First-principles data

clean Si(001)-(2×1) surface, band of the bend of GeH bonded to three Si (2 modes per cell) at the reacting site after the step AsH3(g) → AsH2* + H* (at neighbouring atoms of two dimers in one row (bare Ge and bare Ge)), cell area 2.4 nm² by r2SCAN+rVV10 (remark: the product may have lower forms) => lowest harmonic normal-mode frequency within the band 541 1/cm, harmonic wave number of the uppermost mode in the band 563 1/cm